Calculated properties

harmonic transition-state theory on RPBE//rev-vdW-DF2 run on the reaction CH3CH2OH* + Br* → CH3CH2O* + HBr* on Mo(110) precovered with 5.3 Br per nm², 1.12 nm² cell (remark: the layer rearranges into a higher form than its reference, and a lower one may exist) finished: log10 of the forward rate constant in s⁻¹ at 200 °C, per site at unit coverages = -2.2, log10 of the forward rate constant in s⁻¹ at 300 °C, per site at unit coverages = 0.2, log10 of the forward rate constant in s⁻¹ at 400 °C, per site at unit coverages = 2.0, log10 of the backward rate constant in site⁻¹ s⁻¹ at 300 °C and unit coverages = 9.8
HSE06 run on tungsten(VI) oxide (WO3) [P21/c, #14], substitutional Zn on the W site (Zn_W) (remark: a charge may not be stable; the host's gap is unsure; set by a bond between the host's own atoms, which hardly bind the guest) finished: (2+/+) defect level above the top of the valence band = 0.01 eV, (2+/+) defect level below the bottom of the conduction band = 3.16 eV
ωB97M-V/SMD//B3LYP-D4 run on second transition state in the aqueous oxidation of the Si-H bond of Si(OH)-H on an edge of a ten-atom cage cut from silicon and capped with H, as on a (100) face (a cluster model of silicon) by H2O2 with NH3, 3 further explicit waters, etchant at 1 mol/L, its parts already together, multistep oxidation; at this point: H-O forms, Si-H breaks, O-O breaks and H transfer (remark: probably too high, as this functional overestimates saddles with a long O-O bond) finished: Si-H Wiberg bond order (bond to the leaving group) = 0.55, IAO net charge q(Si) of the central atom = 0.92 e, IAO partial charge of the leaving hydrogen atom = -0.15 e
PBEsol on r2SCAN geometries run on W(100) without adsorbates, one impact of a neutral 25 eV He atom, incident along the normal, on a line that passes 1.45 Å from W at the top and 1.35 Å from W 1.5 Å below the top, slab at 0 K, at the moment of the greatest force on the projectile (remark: not checked against measurements; one trajectory, not a mean) finished: potential energy referenced to the undisturbed surface and a distant projectile = 18.76 eV
optB88-vdW//rev-vdW-DF2 run on formation of HCO* and OH* from HCOOH* on ruthenium (10-15) precovered with C2H5 at an areal density of 5.9 × 10¹⁴ cm⁻², 1.35 nm² cell (remark: the same calculation in rev-vdW-DF2 missed its lab check on clean surfaces' barriers; the layer has a lower arrangement that the search missed; the barrier may be too high, as the path starts above the reactants' lowest state; the layer rearranges into a higher form than its reference, and a lower one may exist; the search may have missed a lower arrangement of the layer) finished: coverage-induced shift of the transition-state energy from its clean-surface value, both relative to the gas phase = 0.97 eV
rev-vdW-DF2 run on CH3C* → CH2C* + H* on Al/Cu-terminated η2-CuAl(001) (axes b < c < a) (remark: this method missed its lab check) finished: reaction barrier measured from the adsorbed reactant = 1.28 eV
transition-state theory on r2SCAN+rVV10 run on otherwise adsorbate-free InAs(110) surface, reaction Al(CH3)2* → AlCH3* + CH3* (decomposition of an adsorbed fragment; the group's CH3 moves to a surface In atom that is bonded to its site, and its Al atom bonds to a surface As atom that is two bonds from its site) at two bonded surface atoms (In-CH3 and As-Al(CH3)2), 1.57 nm² cell (remark: this method missed its lab check on barriers; the surface rearranged as it relaxed) finished: log10 of the rate constant in s⁻¹ from the start of the path at 400 °C = 6.0, log10 of the rate constant in s⁻¹ from the start of the path at 550 °C = 7.2, log10 of the rate constant in s⁻¹ from the start of the path at 700 °C = 8.0
HSE06 run on monoclinic ZrO2 [P21/c], La on Zr's site next to interstitial H, charge -1, spin 1/2, about C1 symmetry, nucleus: Zr with 7 O at 2.09 to 2.27 Å, 3.32 Å from the atom with the most spin (remark: not checked against measurements; this charge is never the stable one; the sign means little, as η is near 1) finished: ⁹¹Zr quadrupole coupling constant C_Q = -18.6 MHz, asymmetry parameter η = 0.92
HSE06 on r2SCAN geometries run on amorphous In-Ga-Zn oxide (In:Ga:Zn = 1:2:1), Ga atom (bonded to 4 O; 3.17 Å from the defect) at an O vacancy with two H 2.2 and 4.7 Å away (charge +2; as one H on metal and a hydroxyl; the missing O was bonded to 2 In, 1 Ga and 1 Zn; the metals nearest to the vacant site are Zn at 2.0 Å, Ga at 2.1 Å, In at 2.5 Å, In at 2.9 Å and Ga at 3.2 Å) (remark: such values missed their lab check; a learned potential made the glass) finished: ⁷¹Ga quadrupole coupling C_Q (eQV_zz/h) = -22.2 MHz
scalar-relativistic r2SCAN run on Hf–Tl pair (neutral atoms, isolated), lowest electronic state found, positive if the Tl end is positive finished: dipole moment at a separation of 0.45 Å = -1.90 D, dipole moment at a separation of 0.5 Å = -2.41 D, dipole moment at a separation of 0.6 Å = -3.80 D, dipole moment at a separation of 0.7 Å = -6.05 D, dipole moment at a separation of 0.8 Å = -4.93 D, dipole moment at a separation of 0.9 Å = -4.67 D
r2SCAN + harmonic transition-state theory run on O vacancy defect near the interface of an amorphous Al2O3 film with a β-Ga2O3(-201) substrate, 0.7 Å into the amorphous Al2O3 from interface 2, total charge +2, reaction: H in the O vacancy + H on a nearby anion → the vacancy + H2 (remark: one path at one site in one model; the reactants have a lower arrangement; only H's modes are counted, with one too many at the saddle; no tunnelling; not checked against measurements) finished: forward H/D kinetic isotope effect at 125 °C = 2.4, forward H/D kinetic isotope effect at 400 °C = 1.6
DD-PBE0 on HSE06 geometries run on gallium(III) nitride (GaN), substitutional Mn on the Ga site complexed with substitutional S on the N site (Mn_Ga–S_N), charge 0, spin 5/2, about Cs symmetry, nucleus: Mn with 3 N at 2.02 to 2.03 Å and 1 S at 2.33 Å, part of the defect and with the most spin (remark: transition-metal guests' couplings missed their lab check; the orbital term is left out, and may be large) finished: ⁵⁵Mn isotropic hyperfine coupling constant = -63.9 MHz, ⁵⁵Mn dipolar HFC constant (A∥ − A_iso)/2 = -3.22 MHz
r²SCAN run on non-crystalline In-Zn oxide of metal composition In:Zn = 1:1, H atom (of a hydroxyl; nearest O at 0.986 and 1.68 Å; its O has Zn at 2.18 Å (which has 5 O), In at 2.24 Å (5 O), In at 2.25 Å (5 O)) at interstitial H (charge +1; as a hydroxyl; nearest metals Zn at 2.3 Å, Zn at 2.3 Å, Zn at 2.6 Å, In at 2.6 Å and In at 2.8 Å) (remark: such values missed their lab check, which had only other elements; a learned potential made the glass) finished: ²H quadrupole coupling constant C_Q = 0.223 MHz, electric field gradient asymmetry parameter = 0.03
RPBE on r2SCAN geometries run on trimolybdenum silicide (Mo3Si) [Pm-3n, #223], Ir diffusing by the vacancy mechanism, on Mo's site, paired with a vacancy of Mo (remark: the same calculation in r2SCAN missed its lab check; an upper bound) finished: diffusion activation energy at constant vacancy concentration = 1.95 eV
r2SCAN-D4/SMD//B3LYP-D4 run on Si-F hydrolysis of Si(OSiH3)3-F (fluorinated SiO2 cluster model, aqueous, H3PO4-assisted), 3 further explicit waters, etchant at 1 mol/L, associative path (remark: this method missed its lab check) finished: Gibbs free energy change from the separated reactants to the second intermediate, an adduct, at 25 °C = 44.9 kJ/mol
r²SCAN run on amorphous In-Ga-Zn oxide (In:Ga:Zn = 3:1:1), O atom (bonded to 3 In; 3.49 Å from the defect) at an O vacancy holding one H (charge -1; as H on metal; the missing O was bonded to 4 In; nearest metals In at 2.2 Å, In at 2.3 Å, In at 2.5 Å, In at 2.6 Å and Ga at 3.5 Å) (remark: not checked against measurements; a learned potential made the glass; it may ionize in a larger cell; metals trap two of the electrons, and in HSE06 such forms are almost never as stable as charge +1; without the cell's charged background, about 0.2 eV higher per unit of positive charge; with the core hole its sign may differ) finished: initial-state ΔBE(O 1s) vs. the O mean in the defect-free film = -0.04 eV, O 1s binding energy shift without final-state effects, relative to the same atom in the absence of the defect = 0.02 eV
r2SCAN+rVV10 run on a shorted capacitor of polar (Pca21) Hf0.5Zr0.5O2 (001) between W(110) electrodes, 8 cation planes thick, ordered alloy, bcc W strained to fit the film, abrupt single-domain model, polarization counted from cubic fluorite, with Zr in place of all the outermost cations at its top interface, at the top electrode (remark: this method missed its lab check; includes any change in the interface's bonding) finished: switching-induced shift of the electron injection barrier (P away from minus toward the electrode) = -0.51 eV, effective interfacial screening length = -0.038 Å
harmonic transition-state theory on r2SCAN+rVV10//rev-vdW-DF2 run on elementary step Co(CO)4* → Co(CO)3* + CO* over the Co/Si termination of CoSi(100) after deposition of 20.5 Co atoms per nm², 1.17 nm² cell (remark: the same calculation in rev-vdW-DF2 missed its lab check on clean surfaces' barriers; the energy of spin polarization is rev-vdW-DF2's; the slab's lower magnetic state isn't used; may be too fast, as any rise to the separated fragments isn't counted) finished: log10 of the reactive sticking coefficient at 300 °C = 0.0
r2SCAN ΔSCF run on non-crystalline Ga-Zn oxide of metal composition Ga:Zn = 1:1, defect-free, quenched sample 6 (remark: such values missed their lab check; a learned potential made the glass) finished: shift in the mean binding-energy separation (O 1s minus Ga 2p) with respect to crystalline β-Ga2O3 = -0.06 eV, shift in the average binding-energy separation (O 1s minus Zn 2p) with respect to crystalline ZnO = -0.13 eV
LAK on r2SCAN geometries run on non-crystalline Ga-Zn oxide of metal composition Ga:Zn = 1:5, Zn atom (bonded to 3 O; 3.61 Å from the defect) at an O vacancy (charge 0; the missing O was bonded to 4 Zn; nearest metals Zn at 1.6 Å, Zn at 1.7 Å, Zn at 1.7 Å, Zn at 2.0 Å and Zn at 3.1 Å) (remark: such values missed their lab check; a learned potential made the glass) finished: zinc-67 quadrupolar coupling C_Q = 52.6 MHz
G0W0@ωB97X-D3(BJ)//ωB97X-D3(BJ) run on gaseous GaH2(NEtMe), name: (ethylmethylamido)dihydridogallium (remark: not checked against measurements) finished: BE of occupied level 8 (levels counted from the highest, degeneracies grouped) = 14.8 eV, BE of occupied level 9 (levels counted from the highest, degeneracies grouped) = 15.7 eV, BE of occupied level 10 (levels counted from the highest, degeneracies grouped) = 16.6 eV, BE of occupied level 11 (levels counted from the highest, degeneracies grouped) = 19.3 eV, BE of occupied level 12 (levels counted from the highest, degeneracies grouped) = 21.7 eV, BE of occupied level 13 (levels counted from the highest, degeneracies grouped) = 23.8 eV
r2SCAN ΔSCF run on non-crystalline In-Ga oxide of metal composition In:Ga = 1:1, O atom (neighbours Ga at 1.85 Å (which has 5 O), Ga at 2.02 Å (5 O), In at 2.19 Å (6 O), In at 2.31 Å (6 O)), defect-free, quenched sample 8 (remark: not checked against measurements; a learned potential made the glass) finished: O 1s XPS binding energy shift vs. the mean over O atoms in the defect-free film = -0.01 eV
HSE06 on r2SCAN+rVV10 geometries run on tetragonal (P42/nmc) Hf0.5Zr0.5O2, clamped to the polar phase's (101) plane at -2% biaxial strain, in its own lowest orientation, one quasi-random Hf16Zr16O64 cell (remark: not checked against measurements) finished: top of the occupied states relative to that of the polar orthorhombic Pca2_1 film, anion-aligned = -0.08 eV, CBM position referenced to the CBM of the polar Pca21 film, using anion alignment = 0.12 eV
DD-PBE0 on HSE06 geometries run on hafnia (HfO2) [Pca21, #29], substitutional Sc on the Hf site complexed with a missing O atom (Sc_Hf–v_O), charge +2, spin 1/2, on the O site with 3 Hf at a mean 2.10 Å, about C1 symmetry, nucleus: O with 2 Hf at 2.15 to 2.24 Å and 1 Sc at 2.26 Å, with the most spin (remark: the electron may be partly the host's own) finished: ¹⁷O hyperfine coupling (A_xx + A_yy + A_zz)/3 = -44.8 MHz, axial component of the ¹⁷O hyperfine tensor, (A∥ − A_iso)/2 = -118 MHz, oxygen-17 quadrupole coupling constant (QCC) = -13.1 MHz, Voronoi spin population of the atom = 0.780 electrons